DFT results

r2SCAN with spin–orbit coupling predicts that Zn4MgSe5 in P3m1 has a spin-splitting energy ΔE (VB) of 0.00 meV and a conduction-electron spin splitting of 0.00 meV.
r2SCAN with spin–orbit coupling gives In2Nb3F9 in C2/m a spin-splitting energy ΔE (VB) of 0.00 meV, a valence-band spin-splitting coefficient α of 0.00 eV Å, a conduction-electron spin splitting of 0.00 meV and a k-linear conduction-band spin-splitting coefficient of 0.00 eV Å.
r2SCAN with spin–orbit coupling gives Bi2AsS2 in C2/m a spin-splitting energy ΔE (VB) of 0.00 meV, a valence-band spin-splitting coefficient α of 0.00 eV Å, a conduction-electron spin splitting of 0.00 meV and a k-linear conduction-band spin-splitting coefficient of 0.00 eV Å.
r2SCAN with spin–orbit coupling predicts that C22H44N2O4 in P-1 has a spin-splitting energy ΔE (VB) of 0.00 meV, a valence-band spin-splitting coefficient α of 0.00 eV Å, a conduction-electron spin splitting of 0.00 meV and a k-linear conduction-band spin-splitting coefficient of 0.00 eV Å.
r2SCAN with spin–orbit coupling gives AcCeBaN3 in P21/m a spin-splitting energy ΔE (VB) of 0.00 meV, a valence-band spin-splitting coefficient α of 0.00 eV Å, a conduction-electron spin splitting of 0.00 meV and a k-linear conduction-band spin-splitting coefficient of 0.00 eV Å.
r2SCAN with spin–orbit coupling gives strontium metaborate (SrB2O4) in Pbcn a spin-splitting energy ΔE (VB) of 0.00 meV, a valence-band spin-splitting coefficient α of 0.00 eV Å, a conduction-electron spin splitting of 0.00 meV and a k-linear conduction-band spin-splitting coefficient of 0.00 eV Å.
r2SCAN with spin–orbit coupling predicts that C29H33BNO2P in P1 has a spin-splitting energy ΔE (VB) of 0.00 meV and a conduction-electron spin splitting of 0.00 meV.
r2SCAN with spin–orbit coupling gives C5H12CdCl3N in Cc a spin-splitting energy ΔE (VB) of 1 meV and a conduction-electron spin splitting of 0.00 meV.
r2SCAN with spin–orbit coupling gives ZnCa2SbP in P21/m a spin-splitting energy ΔE (VB) of 0.00 meV, a valence-band spin-splitting coefficient α of 0.00 eV Å, a conduction-electron spin splitting of 0.00 meV and a k-linear conduction-band spin-splitting coefficient of 0.00 eV Å.
r2SCAN with spin–orbit coupling predicts that LuRa2O3Cl in P4/nmm has a spin-splitting energy ΔE (VB) of 0.00 meV, a valence-band spin-splitting coefficient α of 0.00 eV Å, a conduction-electron spin splitting of 0.00 meV and a k-linear conduction-band spin-splitting coefficient of 0.00 eV Å.
r2SCAN with spin–orbit coupling gives zinc metaarsenite (ZnAs2O4) in P21/c a spin-splitting energy ΔE (VB) of 0.00 meV, a valence-band spin-splitting coefficient α of 0.00 eV Å, a conduction-electron spin splitting of 0.00 meV and a k-linear conduction-band spin-splitting coefficient of 0.00 eV Å.
r2SCAN with spin–orbit coupling gives indium(II) sulfide (InS) in R-3m a spin-splitting energy ΔE (VB) of 0.00 meV, a valence-band spin-splitting coefficient α of 0.00 eV Å, a conduction-electron spin splitting of 0.00 meV and a k-linear conduction-band spin-splitting coefficient of 0.00 eV Å.
r2SCAN with spin–orbit coupling gives ScBaBSe4 in P21/m a spin-splitting energy ΔE (VB) of 0.00 meV, a valence-band spin-splitting coefficient α of 0.00 eV Å, a conduction-electron spin splitting of 0.00 meV and a k-linear conduction-band spin-splitting coefficient of 0.00 eV Å.
r2SCAN with spin–orbit coupling predicts that Al2SiSe in I-42d has a spin-splitting energy ΔE (VB) of 8 meV and a conduction-electron spin splitting of 0.00 meV.
r2SCAN with spin–orbit coupling gives Ag2NaCsI4 in I222 a spin-splitting energy ΔE (VB) of 3 meV, a valence-band spin-splitting coefficient α of 0.09 eV Å, a conduction-electron spin splitting of 0.00 meV and a k-linear conduction-band spin-splitting coefficient of 0.06 eV Å.
r2SCAN with spin–orbit coupling gives Li2Na2B2O5 in Cmcm a spin-splitting energy ΔE (VB) of 0.00 meV, a valence-band spin-splitting coefficient α of 0.00 eV Å, a conduction-electron spin splitting of 0.00 meV and a k-linear conduction-band spin-splitting coefficient of 0.00 eV Å.
r2SCAN with spin–orbit coupling predicts that LaY7O12 in I212121 has a spin-splitting energy ΔE (VB) of 23 meV, a valence-band spin-splitting coefficient α of 0.12 eV Å and a conduction-electron spin splitting of 0.00 meV.
r2SCAN with spin–orbit coupling gives Np3RbCs2O12 in R-3m a spin-splitting energy ΔE (VB) of 0.00 meV, a valence-band spin-splitting coefficient α of 0.00 eV Å, a conduction-electron spin splitting of 0.00 meV and a k-linear conduction-band spin-splitting coefficient of 0.00 eV Å.
r2SCAN with spin–orbit coupling predicts that CuAsO4 in C2/m has a spin-splitting energy ΔE (VB) of 0.00 meV, a valence-band spin-splitting coefficient α of 0.00 eV Å, a conduction-electron spin splitting of 0.00 meV and a k-linear conduction-band spin-splitting coefficient of 0.00 eV Å.
r2SCAN with spin–orbit coupling gives C2H3O3PPb in R-3 a spin-splitting energy ΔE (VB) of 0.00 meV, a valence-band spin-splitting coefficient α of 0.00 eV Å, a conduction-electron spin splitting of 0.00 meV and a k-linear conduction-band spin-splitting coefficient of 0.00 eV Å.
r2SCAN with spin–orbit coupling predicts that PaK3Si2O8 in P-3m1 has a spin-splitting energy ΔE (VB) of 0.00 meV, a valence-band spin-splitting coefficient α of 0.00 eV Å, a conduction-electron spin splitting of 0.00 meV and a k-linear conduction-band spin-splitting coefficient of 0.00 eV Å.
r2SCAN with spin–orbit coupling predicts that C10H11NO4 in P-1 has a spin-splitting energy ΔE (VB) of 0.00 meV, a valence-band spin-splitting coefficient α of 0.00 eV Å, a conduction-electron spin splitting of 0.00 meV and a k-linear conduction-band spin-splitting coefficient of 0.00 eV Å.
r2SCAN with spin–orbit coupling predicts that BiMg2Rb2As in P4mm has a spin-splitting energy ΔE (VB) of 0.00 meV, a conduction-electron spin splitting of 7 meV and a k-linear conduction-band spin-splitting coefficient of 0.50 eV Å.
r2SCAN with spin–orbit coupling predicts that tetragonal potassium hexabromotellurate(IV) has a spin-splitting energy ΔE (VB) of 0.00 meV, a valence-band spin-splitting coefficient α of 0.00 eV Å, a conduction-electron spin splitting of 0.00 meV and a k-linear conduction-band spin-splitting coefficient of 0.00 eV Å.
r2SCAN with spin–orbit coupling gives AuCaSrP in F-43m a spin-splitting energy ΔE (VB) of 0.00 meV, a valence-band spin-splitting coefficient α of 0.14 eV Å, a conduction-electron spin splitting of 22 meV and a k-linear conduction-band spin-splitting coefficient of 0.78 eV Å.
r2SCAN with spin–orbit coupling predicts that Sr3Y2UN6 in C2/m has a spin-splitting energy ΔE (VB) of 0.00 meV, a valence-band spin-splitting coefficient α of 0.00 eV Å, a conduction-electron spin splitting of 0.00 meV and a k-linear conduction-band spin-splitting coefficient of 0.00 eV Å.
r2SCAN with spin–orbit coupling gives AgLaSeS in R-3m a spin-splitting energy ΔE (VB) of 0.00 meV, a valence-band spin-splitting coefficient α of 0.00 eV Å, a conduction-electron spin splitting of 0.00 meV and a k-linear conduction-band spin-splitting coefficient of 0.00 eV Å.
r2SCAN with spin–orbit coupling predicts that Ag4BaTe3 in P4/mmm has a spin-splitting energy ΔE (VB) of 0.00 meV, a valence-band spin-splitting coefficient α of 0.00 eV Å, a conduction-electron spin splitting of 0.00 meV and a k-linear conduction-band spin-splitting coefficient of 0.00 eV Å.
r2SCAN with spin–orbit coupling predicts that C9H7FeO4 in P-1 has a spin-splitting energy ΔE (VB) of 0.00 meV, a valence-band spin-splitting coefficient α of 0.00 eV Å, a conduction-electron spin splitting of 0.00 meV and a k-linear conduction-band spin-splitting coefficient of 0.00 eV Å.
r2SCAN with spin–orbit coupling gives InGaThCl6 in P-31c a spin-splitting energy ΔE (VB) of 0.00 meV, a valence-band spin-splitting coefficient α of 0.00 eV Å, a conduction-electron spin splitting of 0.00 meV and a k-linear conduction-band spin-splitting coefficient of 0.00 eV Å.
r2SCAN with spin–orbit coupling gives TlSrInCl6 in P-31c a spin-splitting energy ΔE (VB) of 0.00 meV, a valence-band spin-splitting coefficient α of 0.00 eV Å, a conduction-electron spin splitting of 0.00 meV and a k-linear conduction-band spin-splitting coefficient of 0.00 eV Å.
r2SCAN with spin–orbit coupling predicts that C9H11NOS in P-1 has a spin-splitting energy ΔE (VB) of 0.00 meV, a valence-band spin-splitting coefficient α of 0.00 eV Å, a conduction-electron spin splitting of 0.00 meV and a k-linear conduction-band spin-splitting coefficient of 0.00 eV Å.